Ga2Ru3Mn (space group Cmmm, orthorhombic), recoil-free γ-ray resonance absorption by ruthenium-99 / r2SCAN meta-GGA / average isomer shift relative to Ru metal -0.43 mm/s
Pt6PdCo5 (space group Cmmm, orthorhombic) / r2SCAN meta-GGA / Co 3d partial density of states at the Fermi level per eV per Co atom 0.64 / Pd 4d partial density of states at the Fermi level per eV per Pd atom 0.44 / Pt 5d partial density of states at the Fermi level per eV per Pt atom 0.29
AuPd6La2B (space group C2/m, monoclinic) / r2SCAN meta-GGA / interband imaginary permittivity ε″ at 0.5 eV 69 / interband imaginary permittivity ε″ at 0.75 eV 43 / interband imaginary permittivity ε″ at 1 eV 26 / interband imaginary permittivity ε″ at 1.25 eV 23 / interband imaginary permittivity ε″ at 1.5 eV 24 / interband imaginary permittivity ε″ at 2 eV 16
CrYF5 (space group P21/c, monoclinic) / r²SCAN+U / width of the fully spin-polarized energy window below the VBM 4.11 eV / energy separation between the spin-up and spin-down conduction band minima 0.18 eV
Fe15Mn2Sm2 (space group R-3m, rhombohedral) / r2SCAN meta-GGA / net magnetic moment excluding 4f moments 44.80 μB per formula unit / magnetic polarization J with 4f moments omitted 1.94 T / P(E_F) in % without 4f magnetic moments -66
CaSr2SbO6 (space group P21/c, monoclinic) / r2SCAN meta-GGA / average net Bader charge per Sr atom 1.63 e / average net Bader charge per Ca atom 1.58 e / average net Bader charge per Sb atom 3.05 e / average net Bader charge per O atom -1.32 e
Hg2SnCl2 (space group R-3m) / r²SCAN + spin-orbit coupling / spin-orbit-induced spin splitting in the valence band 0.00 meV / linear spin-splitting coefficient for holes 0.00 eV Å / SOC-induced conduction-band spin splitting 0.00 meV / conduction-band spin-splitting constant α 0.00 eV Å
lithium iron nitride (space group Ibam, orthorhombic) / r2SCAN meta-GGA / net spin moment 0.00 Bohr magnetons per atom
GaIn2Ag4 (space group P3m1, trigonal) / r2SCAN meta-GGA / N(E_F) 0.31 per eV per atom
C12H38B4N2O6 (space group P-1) / r²SCAN+rVV10 / Pugh's ratio B/G 2.04 / longitudinal elastic wave velocity (v_l) 3.96 km s⁻¹ / shear-wave speed c_s 2.15 km s⁻¹ / mean sound velocity v_m 2.40 km s⁻¹ / Debye temperature 360 K / minimum lattice thermal conductivity 1.2 W/m-K
C8H7N5O2 (space group P-1, triclinic) / r²SCAN + spin-orbit coupling / spin-orbit-induced spin splitting in the valence band 0.00 meV / linear spin-splitting coefficient for holes 0.00 eV Å / SOC-induced conduction-band spin splitting 0.00 meV / conduction-band spin-splitting constant α 0.00 eV Å
RhNi3La2P4 (space group P-4m2, tetragonal) / r2SCAN meta-GGA / local magnetic moment on Rh 0.43 μ_B
Zn4ZrLa (space group P6/mmm, hexagonal) / r2SCAN meta-GGA / average volume of lanthanum atoms by Bader partitioning 25.4 Å^3 / average volume of zirconium atoms by Bader partitioning 15.7 Å^3 / average volume of zinc atoms by Bader partitioning 20.0 Å^3
InBaN (space group C2/m, monoclinic) / r²SCAN+rVV10 / shortest N–N bond length 1.22 angstrom / NN Ba–N separation 2.72 angstrom / shortest In–In bond length 2.75 angstrom
Rh2Se3 (space group Pbcn, orthorhombic) / r2SCAN meta-GGA / V_zz at the Rh nucleus -1.85 ×10²¹ V/m² / EFG asymmetry (Rh) 0.89
In3Pd2IrMg3 (space group P-62m, hexagonal) / r2SCAN meta-GGA / Ir 5d partial density of states at the Fermi level per eV per Ir atom 0.67 / Pd 4d partial density of states at the Fermi level per eV per Pd atom 0.12 / In 5s partial density of states at the Fermi level per eV per In atom 0.075 / In 5p partial density of states at the Fermi level per eV per In atom 0.41